Crystal & Symmetry & Method & Result \\
\hline
PtTe5 & C2/m, No. 12 & r2SCAN+rVV10 & Fermi-level DOS projected onto Pt 5d orbitals (per eV per Pt atom) 0.27; Fermi-level DOS projected onto Te 5s orbitals (per eV per Te atom) 0.019; Fermi-level DOS projected onto Te 5p orbitals (per eV per Te atom) 0.28 \\
PtSi2 & Pnnm & r²SCAN & Fermi-level DOS projected onto Pt 5d orbitals (per eV per Pt atom) 0.29; Fermi-level DOS projected onto Si 3p orbitals (per eV per Si atom) 0.29 \\
ScNbCo & C2/m & r²SCAN & Fermi-level DOS projected onto Sc 3d orbitals (per eV per Sc atom) 0.62; Fermi-level DOS projected onto Nb 4d orbitals (per eV per Nb atom) 0.73; Fermi-level DOS projected onto Co 3d orbitals (per eV per Co atom) 0.48 \\
MnRu6Si5 & Cmmm, No. 65 & r²SCAN & Fermi-level DOS projected onto Mn 3d orbitals (per eV per Mn atom) 0.48; Fermi-level DOS projected onto Ru 4d orbitals (per eV per Ru atom) 0.26; Fermi-level DOS projected onto Si 3p orbitals (per eV per Si atom) 0.077 \\
HfPd5Si & P4/mmm & r²SCAN & Fermi-level DOS projected onto Hf 5d orbitals (per eV per Hf atom) 0.13; Fermi-level DOS projected onto Pd 4d orbitals (per eV per Pd atom) 0.10; Fermi-level DOS projected onto Si 3p orbitals (per eV per Si atom) 0.36 \\
Zr (zirconium) & R-3m, No. 166 & r²SCAN & Fermi-level DOS projected onto Zr 4d orbitals (per eV per Zr atom) 0.90 \\
Sc2PdAl8 & P4/mmm, No. 123 & r²SCAN & Fermi-level DOS projected onto Sc 3d orbitals (per eV per Sc atom) 0.53; Fermi-level DOS projected onto Pd 4d orbitals (per eV per Pd atom) 0.11; Fermi-level DOS projected onto Al 3p orbitals (per eV per Al atom) 0.19 \\
Ti3MoB4 & Pm, No. 6 & r²SCAN & Fermi-level DOS projected onto Ti 3d orbitals (per eV per Ti atom) 0.67; Fermi-level DOS projected onto Mo 4d orbitals (per eV per Mo atom) 0.76; Fermi-level DOS projected onto B 2p orbitals (per eV per B atom) 0.071 \\